First-principles data

formula	symmetry	case	theory	calculated electronic band gap [eV]	experimental value
NiOF3	C2/m	-	HISS	0.67	-
La2RhPt3Si4	P-4m2	-	DFT (PBEsol)	0.00	-
Hf5Ge3	P6_3/mcm	at 4 GPa	DFT (PBEsol)	0.00	Hf5Ge3 (P63/mcm) at ambient pressure: band gap = 0 eV (metallic, no gap)
Hf2N2Se	Immm	-	HSE12	3.22	-
Sn3Bi4	P-43m	at 2 GPa	hybrid DFT (HSE06)	0.32	-
C4H2N4S4	C2/c	at 3 GPa	vdW-DF3-opt1	3.01	-
C5H4N2O3Se2	P-1	at 2 GPa	HSEsol	2.85	-
Al3NP2	P3m1	on the lattice of Ga3NP2	B3LYP	1.56	-
ScSb3Se4Te2	Cm	-1% uniaxial strain along [010]	GW (G₀W₀@r2SCAN)	1.00	-
Cs2KSbF6	Fm-3m	-	SCAN	4.53	-
Cs2Rh2NiS4	Cmme	-2.4% biaxial strain in the (001) plane	r2SCAN0	1.25	-
CdAl4Sb4S	R3m	-	hybrid DFT (HSE06)	1.34	-
ScBiS3	R3c	-	hybrid DFT (HSE06)	2.47	-
Pd2B	Pnnm	-	SCAN	0.00	-
MnZnGa4O8	F-43m	+2% biaxial strain in the (111) plane, other dimensions held	PBEsol+DMFT	3.08	-
In3GaAl2As5P	Cm	-	PBEsol0	1.83	-